Simulation summary

ferroelectric o-phase (Pca21) Hf$_{0.5}$Zr$_{0.5}$O$_2$ (001) layer between two grounded W (110) contacts, 8 cation planes thick, ordered alloy, bcc W strained to fit the film, abrupt single-domain model, polarization counted from cubic fluorite, with Ta in place of all the outermost cations and 1/2 O added for each outermost cation at its top interface, at the bottom electrode by r²SCAN+rVV10 (remark: this method missed its lab check; includes any change in the interface's bonding) → ΔΦ$_B$ for electrons (P away from electrode − P toward electrode) -0.54 eV, effective screening length of the metal–ferroelectric interface -0.045 Å